Calculated properties

HSE06 gives the In2GaP2As(100) surface in I-4m2, tetragonal (8.2 Å slab) an electron affinity of 3.75 eV.

r2SCAN gives the SrCaGe(110) surface in F-43m, cubic (13.0 Å slab) an electron affinity of 2.81 eV.